Computed values

When the etch step (*O)3SiCl + HF(g) → (*O)3SiF + HCl(g) (HF replacing Cl) on SiO₂(101) surface in the α-cristobalite phase with a silanol number of 4.9 OH/nm² (single silanols) (in-plane cell area of 1.63 nm²) is calculated with r2SCAN+rVV10 (remark: not checked against measurements), the energy of adsorption before reaction (negative = favourable) is -0.72 eV, the ΣE(isolated products) − ΣE(isolated reactants) is -0.53 eV, the energy change on forming the adsorbed products from the separated reactants is -0.87 eV and the energy required to desorb the volatile reaction product is 0.34 eV.
We ran r2SCAN+rVV10 on the reaction SiH4(g) → SiH3* + H* (dissociative adsorption; SiH3 goes to the C atom and H to the Si atom) at two bonded surface atoms (bare Si and bare C) on otherwise H-covered 4H-SiC(11-20) (1.07 nm² cell) (remark: not checked against measurements) and found that its ΔE_ads before reaction (negative if bound) is -0.39 eV and its ΔE_rxn from the separated reactants to the product is -2.72 eV.
We ran HSE06-D3(BJ)//r2SCAN+rVV10 with a ωB97M-V cluster correction on the etch step (*Ge)2GeF2 + HF(g) → (*Ge)GeF3 + *GeH (HF breaking the Ge-Ge back bond; once the site has reacted with 1 F2) on Ge(100)(2×1) with two F atoms per dimer (one on each Ge) (in-plane cell area of 1.28 nm²) (remark: not checked against measurements) and found that its energy of adsorption before reaction (negative = favourable) is -0.49 eV and its reaction energy ΔEr (product relative to isolated reactants) is -0.02 eV.
When the reaction PCl3(g) → PCl2* + Cl* (dissociative adsorption) at the two atoms of one dimer (bare Si and bare Si) on Cl-terminated Si(001)-2×1 (except at the reaction site) (simulation cell of area 2.36 nm²) is calculated with HSE06-D3(BJ)//r2SCAN+rVV10 with a ωB97M-V cluster correction (remark: not checked against measurements), the pre-reaction adsorption energy (negative = energetically favorable) is -0.88 eV and the ΔE_rxn (separated reactants → product) is -2.90 eV.
When the reaction BH3(g) → BH2* + H* (dissociative adsorption) at neighbouring atoms of two dimers in one row (bare Ge and bare Ge) on clean Si(001)-2×1 (2.36 nm² cell) is calculated with RPBE//r2SCAN+rVV10 (remark: not checked against measurements), the ΔE_ads before reaction (negative if bound) is -1.31 eV, the ΔE_rxn from the separated reactants to the product is -0.52 eV and the energy change from the separated reactants to the product, at the best site located is -1.31 eV.
When the reaction N-H* + MgCp2 → N-Mg(C5H5)* + CpH (first ligand exchange) on AlN(10-10), outermost Al atoms each bonded to one NH₂, outermost N atoms each bonded to one H (surface supercell of 0.93 nm²) is calculated with r2SCAN+rVV10 (remark: not checked against measurements), the ΔE_ads before reaction (negative if bound) is -1.12 eV, the energy change on going from the separated reactants to the separated products is 0.20 eV, the reaction energy at the most stable site found, from separated reactants to separated products is -0.18 eV, the pre-desorption reaction energy, from separated reactants to adsorbed products is -0.25 eV and the E_des (product) is 0.45 eV.
We ran ωB97M-V//r2SCAN+rVV10 on the reaction N-TaCl4* + NH3 → N-TaCl3(NH2)* + HCl (co-reactant's ligand exchange; following N-H* + TaCl5 → N-TaCl4* + HCl; the grafted Ta is bonded to one N of the surface; one surface proton has also moved) on β-Si₃N₄(0001) surface with 6.0 NH₂/nm² and 6.0 NH/nm² (surface supercell of 1.50 nm²) (remark: not checked against measurements) and found that its ΔE_ads before reaction (negative if bound) is -0.94 eV and its reaction energy at the most stable site found, from separated reactants to separated products is 0.85 eV.
When the reaction O-H* + MoF6 → O-MoF5* + HF (first ligand exchange) on hydroxylated α-Al2O3(0001), with 15.3 bridging OH per nm² (1.37 nm² cell) is calculated with HSE06-D3(BJ)//r2SCAN+rVV10 (remark: not checked against measurements), the ΔE_ads before reaction (negative if bound) is -0.72 eV, the energy change on going from the separated reactants to the separated products is -0.99 eV, the pre-desorption reaction energy, from separated reactants to adsorbed products is -1.63 eV and the E_des (product) is 0.64 eV.
When the ligand transfer F* + Si(CH3)4 → CH3* + SiF(CH3)3, which hands CH3 to a top Hf atom (originally bonded to 5 F and 1 O) on amorphous HfO2 with 6.7 F per nm² (1.19 nm² cell) is calculated with RPBE//r2SCAN+rVV10 (remark: not checked against measurements; one patch of a glass that a learned potential made; the surface is metastable, as it has a lower form), the adsorption energy of the reactant in the initial state, negative when bound is 0.28 eV, the energy change of reaction, separated reactants to products after desorption is 0.76 eV, the energy of the adsorbed product state with respect to the separated reactants is 1.32 eV and the reaction energy of the product desorption step is -0.56 eV.
We ran RPBE//r2SCAN+rVV10 on the ligand transfer F* + AlCl(CH3)2 → Cl* + AlF(CH3)2, which hands Cl to a top In atom (originally bonded to 6 F) on (01-12) InF₃ (cell area 1.17 nm²) (remark: not checked against measurements) and found that its adsorption energy of the reactant in the initial state, negative when bound is -1.18 eV and its reaction energy from the separated reactants to the separated products, in the surface's lowest form found is -0.42 eV.
We ran r2SCAN+rVV10 on the reaction B2H6(g) → BH3* + BH3(g) (dissociative adsorption) at the two atoms of one dimer (bare Si and bare Si) on H-passivated Si₀.₇₅Ge₀.₂₅(001)-2×1, except at the reaction site, pseudomorphic to Si with −1.0% in-plane strain (surface supercell of 2.36 nm²) (remark: not checked against measurements; one random arrangement of the alloy) and found that its ΔE_ads before reaction (negative if bound) is -0.27 eV and its energy change on going from the separated reactants to the separated products is -0.12 eV.
We ran ωB97M-V//r2SCAN+rVV10 on the reaction NH2* + aniline → NHPh* + NH3 (surface group's replacement) on GaN(10-10), outermost Ga atoms each bonded to one NH₂, outermost N atoms each bonded to one H (surface supercell of 0.99 nm²) (remark: not checked against measurements) and found that its ΔE_ads before reaction (negative if bound) is -0.73 eV, its energy change on going from the separated reactants to the separated products is -0.22 eV, its reaction energy at the most stable site found, from separated reactants to separated products is -0.36 eV, its pre-desorption reaction energy, from separated reactants to adsorbed products is -0.71 eV and its E_des (product) is 0.49 eV.